TS2 for aqueous cleavage of the Si-Si bond of SiH(SiH3)2-SiH3 (silicon cluster model) by OH⁻, 1 further explicit water, etchant at 1 mol/L, associative path; at this point: Si-Si breaks; ωB97M-V/SMD//B3LYP-D4; Wiberg bond order between the central Si and the leaving Si 0.53; charge of the central Si in Knizia's intrinsic atomic orbital scheme 0.51 e; q_IAO(leaving Si) -0.01 e